Computed values

InAlO3 in R3, +2.25% biaxial strain in the (0001) plane, other dimensions held by LDA => strain energy 16.46 meV/atom, mean biaxial stress (tension positive) 10.50 GPa
Ba2NbSnO6 in P4/mmm by MACE-MPA-0 (machine-learned potential) (remark: without LO-TO splitting) => highest-frequency Γ mode without LO–TO splitting 497 cm^-1
Rb2Te (rubidium telluride) in Fm-3m, lattice fixed to that of Rb2Se by PBEsol => average distance from each atom to its closest neighbor 3.445 Å, mean Te-site bond distance (CN = 8) 3.445 Å
MnFe2 in C2/m, uniaxial strain ε = +2.4% along [001] by MACE-MPA-0 (machine-learned potential) => strain energy 4.385 meV/atom, σ_uniaxial (tensile > 0) 5.130 GPa
TiCo2Ni in P4/mmm, biaxially strained by +1.6% in the (100) plane, cell otherwise fixed by LDA => electronic density of states near the Fermi level (within about 0.2 eV) 1.054 states/eV per atom, mean carrier speed at the Fermi energy 2.227 10⁵ m/s, near-EF spin polarization -42.40 %, largest local magnetic moment (spin contribution) 0.824 μ_B
ordered TiSnS3.5Se0.5 in P3m1, uniaxial strain ε = -0.8% along [1-100] by PBE+D3(BJ) => ⟨ε⊥⟩ 0.184 %
NiAg in R-3m, (11-20)-plane biaxial strain: +2% by PBEsol (remark: doubtful: it includes the strain energy of another functional's geometry) => strain energy 24.57 meV/atom
Si3P4 in P63/m by PBE => total-energy difference E − E_I-43d 32.42 meV/atom